With DFT-HSE06, we obtain for the cesium lead bromide CsPbBr<sub>3</sub> (space group Cmcm, orthorhombic) a calculated band gap E<sub>g</sub> of 3.59 eV.

Calculations on TiMoRuPt (space group Pmmm) with HSE12s+SOC yield a calculated band gap E<sub>g</sub> of 0.00 eV.

Calculations on the yttrium scandium aluminum nitride YSc<sub>2</sub>AlN<sub>4</sub> (space group Cmmm, orthorhombic) (+3.6% isotropic strain within the (010) plane) with DFT-HSE06 yield a calculated band gap E<sub>g</sub> of 1.28 eV.

Measurements on ZnTe (zinc blende, F-43m) find a band gap of 2.25 eV. Calculations on ZnTe (space group P42/mnm) with DFT-r2SCAN yield a calculated band gap E<sub>g</sub> of 1.90 eV.

Calculations on Bi<sub>2</sub>S<sub>2</sub>Se (space group Immm, orthorhombic) with DFT-HSE06 yield a calculated band gap E<sub>g</sub> of 1.26 eV.

Calculations on the magnesium tin zinc oxide Mg<sub>2</sub>SnZnO<sub>4</sub> (space group Pmm2, orthorhombic) with WC yield a calculated band gap E<sub>g</sub> of 0.81 eV.

With DFT-PBEsol, we obtain for intermetallic Ti<sub>2</sub>NbCo<sub>6</sub>Ga<sub>3</sub> (space group Immm, orthorhombic) a calculated band gap E<sub>g</sub> of 0.00 eV.

With HSE06+D3(BJ), we obtain for ordered Hf<sub>0.5</sub>Zr<sub>0.5</sub>STe (space group Cm, monoclinic) (+2% isotropic strain within the (100) plane) a calculated band gap E<sub>g</sub> of 0.39 eV.

Calculations on AgAsO<sub>3</sub> (space group C2/m, monoclinic) with DFT-HSE06 yield a calculated band gap E<sub>g</sub> of 2.06 eV.

In the lab, unstrained CdF2 (Fm-3m) shows a band gap of 8.0 eV (approximate). With DD-r2SCANH, we obtain for fluorite CdF<sub>2</sub> (ε_[111] = -2.25%, uniaxial) a calculated band gap E<sub>g</sub> of 7.42 eV.

With HSE03, we obtain for intermetallic Mn<sub>2</sub>CoSn (space group F-43m, cubic) (under uniaxial strain of +2.4% in the [111] direction, other dimensions fixed) a calculated band gap E<sub>g</sub> of 0.00 eV.

Calculations on the barium zinc silicide BaZnSi (space group P6<sub>3</sub>/mmc, hexagonal) with MS-PBEl yield a calculated band gap E<sub>g</sub> of 0.00 eV.

With DFT-HSE06, we obtain for intermetallic TaRu (space group P4/nmm, tetragonal) (at the lattice parameters of VRu) a calculated band gap E<sub>g</sub> of 0.00 eV.

With TASK, we obtain for Ga3Al2N3Sb2 (space group R3m) a calculated band gap E<sub>g</sub> of 0.00 eV.

Calculations on the cesium lithium arsenide CsLi<sub>2</sub>As (space group R-3m, rhombohedral) with DFT-PBEsol yield a calculated band gap E<sub>g</sub> of 0.49 eV.

With WC, we obtain for intermetallic MgScCu<sub>2</sub> (space group Fm-3m, cubic) (-1% isotropic strain within the (111) plane) a calculated band gap E<sub>g</sub> of 0.00 eV.

Calculations on Rb<sub>3</sub>K<sub>3</sub>Hg<sub>3</sub>Te<sub>2</sub>Se (space group Imm2, orthorhombic) with M08-HX yield a calculated band gap E<sub>g</sub> of 4.38 eV.

Calculations on the zirconium niobium sulfide ZrNb<sub>3</sub>S<sub>8</sub> (space group P-3m1, trigonal) with rVV10 yield a calculated band gap E<sub>g</sub> of 0.00 eV.

Experimentally, unstrained Mn3Ga (tetragonal DO22, I4/mmm) has a band gap of 0 eV (a metal, no gap). Calculations on D022-Mn<sub>3</sub>Ga (ε_[001] = -2%, uniaxial) with DFT-r2SCAN yield a calculated band gap E<sub>g</sub> of 0.00 eV.

Calculations on intermetallic MnPd<sub>2</sub> (space group Immm, orthorhombic) with DFT-r2SCAN (remark: not the ground state) yield a calculated band gap E<sub>g</sub> of 0.00 eV.

Calculations on intermetallic Ti<sub>2</sub>Ru (space group P4/mmm, tetragonal) with r2SCAN+SOC yield a calculated band gap E<sub>g</sub> of 0.00 eV.

Calculations on intermetallic Y<sub>2</sub>ScZn (space group P4mm, tetragonal) with DFT-PBEsol yield a calculated band gap E<sub>g</sub> of 0.00 eV.

Calculations on ScRh2NiB (space group P4/mmm) (-3% biaxial strain in the (110) plane) with DFT-HSE06 yield a calculated band gap E<sub>g</sub> of 0.00 eV.

Calculations on MgMoPt6 (space group P4/mmm) with DFT-HSE06 yield a calculated band gap E<sub>g</sub> of 0.00 eV.